DFT results

Task: estimate the DFT-LDA result for Cu3 Se2 in P4mm, no. 99.
Answer: density of states within about 0.2 eV of the Fermi level 0.502 states/eV per atom

Task: estimate the r2SCAN meta-GGA result for Ba3ZrTi2O9 in P4mm.
Answer: volume 13.5 Å³ per atom

Task: estimate the DFT (PBEsol) result for Fe1 Ni1 O2 in C2/m, no. 12 (under uniaxial strain of +1% in the [010] direction, other dimensions fixed).
Answer: net moment 0.00 μB per atom

Q: What does PET-OMat-S (machine-learned potential) give for Ir1 Mn3 Mo3 Pt1 in Pm, no. 6?
A: The volume is 13.6 Å³ per atom.